First-principles data

| formula | case | theory | remark | thermochemical reaction threshold ΔE(0 K) [eV] |
|---|---|---|---|---|
| gas-phase dissociative ionization e⁻ + WF5(SMe) → WF5 + SMe⁺ (rearranged) + 2 e⁻ | - | ωB97M-V//ωB97X-D3(BJ) | not checked against measurements; far from the other functionals | 9.99 |
| the gas-phase dissociative ionization e⁻ + HfEt(NMe2)3 → HfEt(NMe2)2 + NMe2⁺ (rearranged) + 2 e⁻ | - | PBE0-D3(BJ)//ωB97X-D3(BJ) | not checked against measurements | 9.94 |
| gas-phase ion-pair dissociation e⁻ + TaCl4(NiPr2) → TaCl3(NiPr2)⁺ + Cl⁻ + e⁻ | - | r²SCAN-D4//ωB97X-D3(BJ) | not checked against measurements | 6.28 |
| process MoF5(SH)(g) + e⁻ → MoF4(SH)(g) + F⁺(g) + 2e⁻ | - | CCSD(T)//ωB97X-D3(BJ) | not checked against measurements; some of this molecule's thresholds have a large triples correction | 20.37 |
| gas-phase ion-pair formation e⁻ + ZrF(NMe2) → ZrF⁻ + NMe2⁺ (rearranged) + e⁻ | - | PBE0-D3(BJ)//ωB97X-D3(BJ) | not checked against measurements; a ground state's spin is unsure | 8.88 |
| gas-phase dissociative electron attachment e⁻ + MgCp(SiH3) → Mg(SiH3) + Cp⁻ | - | CCSD(T)//ωB97X-D3(BJ) | not checked against measurements | 1.94 |
| gas-phase dissociative electron attachment e⁻ + As(NH2)(OtBu)2 → As(NH2)(OtBu) + OtBu⁻ | - | r²SCAN-D4//ωB97X-D3(BJ) | not checked against measurements | 1.36 |
| gas-phase dissociative ionization e⁻ + InMe(NEt2) → InMe + NEt2⁺ (rearranged) + 2 e⁻ | - | CCSD(T)//ωB97X-D3(BJ) | not checked against measurements | 6.21 |
| gas-phase ion-pair formation e⁻ + YCl2(NEtMe) → YCl2⁻ + NEtMe⁺ (rearranged) + e⁻ | - | CCSD(T)//ωB97X-D3(BJ) | not checked against measurements | 7.46 |
| the gas-phase dissociative electron attachment e⁻ + Sn(OH)(iPr-amd) → Sn(OH)⁻ + iPr-amd | iPr-amd: N,N'-diisopropylacetamidinato | r²SCAN-D4//ωB97X-D3(BJ) | not checked against measurements | 2.48 |
| gas-phase dissociative ionization e⁻ + ScCl3(OMe2) → ScCl2(OMe2) + Cl⁺ + 2 e⁻ | - | CCSD(T)//ωB97X-D3(BJ) | not checked against measurements | 18.32 |
| the gas-phase dissociative ionization e⁻ + TeCl(OtBu) → Te(OtBu) + Cl⁺ + 2 e⁻ | - | ωB97M-V//ωB97X-D3(BJ) | not checked against measurements | 15.72 |
| the gas-phase ion-pair formation e⁻ + GeMe3(dmp) → GeMe2(dmp)⁺ + CH3⁻ + e⁻ | dmp: 3-dimethylaminopropyl | B2GP-PLYP-D3(BJ)//ωB97X-D3(BJ) | not checked against measurements | 7.35 |
| the gas-phase dissociative electron attachment e⁻ + Zr(SiH3)(NMe2)3 → Zr(NMe2)3⁻ + SiH3 | - | B2GP-PLYP-D3(BJ)//ωB97X-D3(BJ) | not checked against measurements | 2.74 |
| the gas-phase dissociative ionization e⁻ + Si(NMe2)2(OH) → Si(NMe2)(OH) + NMe2⁺ (rearranged) + 2 e⁻ | - | B2GP-PLYP-D3(BJ)//ωB97X-D3(BJ) | not checked against measurements | 7.62 |
| gas-phase dissociative electron attachment e⁻ + Ga(MeCp)Me → GaMe + MeCp⁻ | - | CCSD(T)//ωB97X-D3(BJ) | not checked against measurements | -0.45 |
| gas-phase dissociative ionization e⁻ + MnCp(NH2) → Mn(NH2) + Cp⁺ + 2 e⁻ | - | CCSD(T)//ωB97X-D3(BJ) | not checked against measurements; a ground state's spin is unsure | 11.92 |
| the gas-phase dissociative ionization e⁻ + Zr(OMe)4(OMe2) → Zr(OMe)4⁺ + Me2O + 2 e⁻ | - | ωB97M-V//ωB97X-D3(BJ) | not checked against measurements | 9.46 |
| the gas-phase ion-pair formation e⁻ + PdCpH → PdCp⁺ + H⁻ + e⁻ | - | ωB97M-V//ωB97X-D3(BJ) | not checked against measurements | 8.55 |
| the gas-phase dissociative electron attachment e⁻ + ZrCpBr2 → ZrCpBr⁻ + Br | - | CCSD(T)//ωB97X-D3(BJ) | not checked against measurements; a ground state's spin is unsure | 3.62 |
| the gas-phase dissociative electron attachment e⁻ + BH2(NiPr2) → BH(NiPr2) + H⁻ | - | B2GP-PLYP-D3(BJ)//ωB97X-D3(BJ) | not checked against measurements | 3.92 |
| gas-phase dissociative electron attachment e⁻ + Sc(OH)(OiPr)2 → Sc(OH)(OiPr) + OiPr⁻ | - | r²SCAN-D4//ωB97X-D3(BJ) | not checked against measurements | 3.12 |
| gas-phase dissociative electron attachment e⁻ + Y(NH2)(NEtMe)2 → Y(NEtMe)2⁻ + NH2 | - | PBE0-D3(BJ)//ωB97X-D3(BJ) | not checked against measurements | 3.40 |
| the gas-phase dissociative ionization e⁻ + WF4Cl2 → WF3Cl2 + F⁺ + 2 e⁻ | - | CCSD(T)//ωB97X-D3(BJ) | not checked against measurements; some of this molecule's thresholds have a large triples correction | 21.67 |